Simulation summary

Crystal & Symmetry & Case & Functional & Remark & N(E) within ~0.2 eV of E$_{F}$ [states/eV per atom] \\
\hline
ruthenium monoboride(100) & Immm, no. 71 & 4.3 Å thick & DFT-r2SCAN & - & 0.584 \\
Al$_{6}$NiTi(010) & C2/m, no. 12 & 5.9 Å thick & DFT-r2SCAN & - & 0.569 \\
BaMg2Au & - & (001) film, about 13 Å thick (on the ordered crystal's own axes) & SG4 & - & 0.567 \\
CoTa$_{5}$(100) & C2/m, no. 12 & 4.8 Å thick & HSE12s & doubtful: the cells may be in different spin or electronic states, so their differences needn't come from the stated change & 0.558 \\